Simulation summary

formula & symmetry & system & functional & remark & result \\
\hline
AlZrSc & #107 & - & LDA & - & density of states within about 0.2 eV of the Fermi level 0.803 states/eV per atom; mean Fermi velocity 3.238 10⁵ m/s \\
La$_{5}$As$_{4}$S (110) surface & #139 & 9.1 Å film & TM & - & density of states within about 0.2 eV of the Fermi level 0.292 states/eV per atom \\
YHfN2 & R-3m & - & MVS & - & density of states within about 0.2 eV of the Fermi level 0.207 states/eV per atom; mean Fermi velocity 9.357 10⁵ m/s \\
ZrScS (100) surface & #129 & 3.6 Å film & r²SCAN+SOC & - & density of states within about 0.2 eV of the Fermi level 0.843 states/eV per atom \\
La8AgGa2 & C2/m & (100) surface, 18.1 Å film & r²SCAN+SOC & - & density of states within about 0.2 eV of the Fermi level 1.127 states/eV per atom \\
ZrYGe (100) surface & #129 & 12.4 Å film & HSE12s & - & density of states within about 0.2 eV of the Fermi level 0.754 states/eV per atom \\
CuAu$_{5}$ & - & (100)-oriented film, about 10 Å thick, with Zn for the outermost Au & PBEsol & doubtful & density of states within about 0.2 eV of the Fermi level 0.337 states/eV per atom \\
BaAuNiSn2 & P4/nmm & - & PBEsol & doubtful & density of states within about 0.2 eV of the Fermi level 0.514 states/eV per atom \\
Rh$_{4}$YMgSb$_{2}$ & #166 & - & SOGGA & - & density of states within about 0.2 eV of the Fermi level 0.558 states/eV per atom \\
Ba3Ag5 & - & (110) film, about 9 Å thick, with Ca for the outermost Ba & r2SCAN & - & density of states within about 0.2 eV of the Fermi level 0.462 states/eV per atom \\
Ti4TaRu & C2/m & (010) surface, 8.9 Å film & r²SCAN+D3(BJ)+SOC & - & density of states within about 0.2 eV of the Fermi level 1.190 states/eV per atom \\
Zr2AuAg & I4/mmm & (100) surface, 10.6 Å film & optB88-vdW & - & density of states within about 0.2 eV of the Fermi level 1.287 states/eV per atom \\
Ga$_{4}$Pt$_{2}$RhBa (10$\bar{1}$0) surface & #166 & 6.1 Å film & r²SCAN+SOC & - & density of states within about 0.2 eV of the Fermi level 0.506 states/eV per atom \\
V4Pt5Au & P4/mmm & (101) surface, 10.7 Å film & r2SCAN & doubtful & density of states within about 0.2 eV of the Fermi level 0.743 states/eV per atom; spin polarisation near the Fermi level 9.85 %; largest spin moment on one atom 1.960 μB \\
Cu$_{2}$Ti (10$\bar{1}$0) surface & #191 & 3.6 Å film & r²SCAN+D3(BJ)-ATM & - & density of states within about 0.2 eV of the Fermi level 1.331 states/eV per atom \\
BiMg$_{5}$ & #155 & - & HSE06 & - & density of states within about 0.2 eV of the Fermi level 0.425 states/eV per atom \\
CuPd$_{6}$Ba$_{2}$P & #166 & - & HISS & - & density of states within about 0.2 eV of the Fermi level 0.129 states/eV per atom \\
Fe2Pt3 & Fdd2 & (010) surface, 6.5 Å film & BLYP & - & density of states within about 0.2 eV of the Fermi level 0.772 states/eV per atom; spin polarisation near the Fermi level -43.48 %; largest spin moment on one atom 3.232 μB \\
Ga$_{2}$V$_{3}$ & - & (100)-oriented film, about 10 Å thick, with In for the outermost Ga & PBEsol & - & density of states within about 0.2 eV of the Fermi level 0.839 states/eV per atom \\
AlZn$_{2}$La$_{3}$ & - & (110)-oriented film, about 13 Å thick & optPBE-vdW & - & density of states within about 0.2 eV of the Fermi level 0.885 states/eV per atom \\
Pd$_{4}$SrSi$_{4}$ (100) surface & #87 & 8.3 Å film & PBEsol & - & density of states within about 0.2 eV of the Fermi level 0.294 states/eV per atom \\
AgAuZr$_{4}$ (110) surface & #123 & 4.6 Å film & r2SCAN & - & density of states within about 0.2 eV of the Fermi level 1.255 states/eV per atom \\
NiCaAsN (100) surface & #129 & 5.5 Å film & BEEF-vdW & - & density of states within about 0.2 eV of the Fermi level 0.379 states/eV per atom \\
Al$_{5}$Rh$_{4}$Ru & #123 & - & r²SCAN+SOC & - & density of states within about 0.2 eV of the Fermi level 0.216 states/eV per atom \\